formula & symmetry & case & functional & electronic DOS in a window of about ±0.4 eV centered on the Fermi energy [states/eV per atom] \\
\hline
2H-NbSe2 & P63/mmc & Ta substituting for Nb, 1 in 8 & GFN1-xTB (tight binding) & 1.101 \\